Calculations on a 2D slab of ordered W₀.₅Mo₀.₅Se₀.₅STe₀.₅ with DFT (PBE) yield an alloy formation energy referenced to the corresponding WMoS₃Te and WMoSe₃Te sheets of 15.79 meV/atom.